Simulation summary

Within r2SCAN+rVV10, CaPu3Br8 in R-3m is found to have a saturation magnetic polarisation Js of 0.52 T and a Fermi-level spin polarization of 100 %. V2CrSi6 in C222 was studied in r2SCAN, where its saturation magnetic polarisation Js equals 0.19 T and its Fermi-level spin polarization equals -44 %. tetragonal Mn₂CoPd in P4/mmm, No. 123 was studied in r2SCAN, where its saturation magnetic polarisation Js equals 2.01 T and its Fermi-level spin polarization equals 23 %. tetragonal Na₂NpBr₆ in P4₂/mnm, No. 136 was studied in r2SCAN+rVV10, where its saturation magnetic polarisation Js equals 0.12 T. monoclinic Rh₄PdPt₈ in C2/m, No. 12 was studied in r2SCAN, where its saturation magnetic polarisation Js equals 0.41 T and its Fermi-level spin polarization equals 12 %. cubic ZrCoNiIn in F4̄3m, No. 216 was studied in r2SCAN, where its saturation magnetic polarisation Js equals 0.37 T and its Fermi-level spin polarization equals 68 %. Within r2SCAN, orthorhombic FeCo₅Ni₁₂ in Cmmm, No. 65 is found to have a saturation magnetic polarisation Js of 1.25 T and a Fermi-level spin polarization of -66 %. Ni15CuGe4 in P4/mmm was studied in r2SCAN, where its saturation magnetic polarisation Js equals 0.18 T and its Fermi-level spin polarization equals -69 %. Within r2SCAN, tetragonal CrNi₅Sb in P4/mmm, No. 123 is found to have a saturation magnetic polarisation Js of 0.38 T and a Fermi-level spin polarization of 67 %. C12H10Cl2CuN2O5 in P-1 was studied in r2SCAN+rVV10, where its saturation magnetic polarisation Js equals 0.036 T. monoclinic Eu(NH₃)₂Cl₂ in C2/m, No. 12 was studied in r2SCAN+rVV10, where its saturation magnetic polarisation Js equals 0.49 T. orthorhombic Rb₂CoFeSe₄ in Fddd, No. 70 was studied in r2SCAN+rVV10, where its saturation magnetic polarisation Js equals 0.051 T and its Fermi-level spin polarization equals 100 %. Within r2SCAN, cubic Ba₂UVS₆ in Fm3̄m, No. 225 is found to have a saturation magnetic polarisation Js of 0.14 T and a Fermi-level spin polarization of 100 %. orthorhombic PuClF₂ in Cmcm, No. 63 was studied in r2SCAN, where its saturation magnetic polarisation Js equals 0.82 T. USnO in P4/nmm was studied in r2SCAN, where its saturation magnetic polarisation Js equals 0.51 T and its Fermi-level spin polarization equals 75 %. tetragonal NiPt₉Al₂ in P4/mmm, No. 123 was studied in r2SCAN, where its saturation magnetic polarisation Js equals 0.13 T and its Fermi-level spin polarization equals -11 %. monoclinic FeAs₂O₇ in C2, No. 5 was studied in r2SCAN+U, where its saturation magnetic polarisation Js equals 0.38 T and its Fermi-level spin polarization equals 100 %. monoclinic Fe₂RhPt₆ in C2/m, No. 12 was studied in r2SCAN, where its saturation magnetic polarisation Js equals 0.87 T and its Fermi-level spin polarization equals -31 %. trigonal CsRbNpCl₆ in P3̄1c, No. 163 was studied in r2SCAN+rVV10, where its saturation magnetic polarisation Js equals 0.11 T. Within r2SCAN+U, RbCr(C2O4)2·2H2O in C2/m is found to have a saturation magnetic polarisation Js of 0.14 T. Within r2SCAN+rVV10, monoclinic TaNb₅Te₁₂ in C2/m, No. 12 is found to have a saturation magnetic polarisation Js of 0.001 T and a Fermi-level spin polarization of 2 %. Within r2SCAN, tetragonal Y₅PtCu₂ in I4/mcm, No. 140 is found to have a saturation magnetic polarisation Js of 0.099 T and a Fermi-level spin polarization of 18 %. NaAmW2O8 in I-4 was studied in r2SCAN, where its saturation magnetic polarisation Js equals 0.44 T. tetragonal Y₅Ni₂Al in I4/mcm, No. 140 was studied in r2SCAN, where its saturation magnetic polarisation Js equals 0.025 T and its Fermi-level spin polarization equals 10 %.